HSE06+D3 gives NaH2I [P2_1/m, monoclinic] a calculated band gap of 5.44 eV.